DFT results

r2SCAN meta-GGA gives interstitial lithium at the basal 90° Shockley partial with an silicon core in silicon carbide (SiC) (space group No. 186) (4H polytype, Burgers vector 1/3⟨1-100⟩, line along ⟨11-20⟩, glide plane (0001), core structure: glide set, with the single-period reconstruction, one defect per 12.3 Å of line) a dNN(Li) at the dislocation core, q = +1 of 2.03 Å, a net atomic charge of Li at the dislocation core from Löwdin population analysis, charge state +1 of 0.78 e, a distance of the lowest-energy site from the dislocation core centre, charge state +1 of 2.5 Å and an excess Voronoi volume, in the undecorated dislocation core, of the lowest-energy site for defect charge +1 of 2.8 %.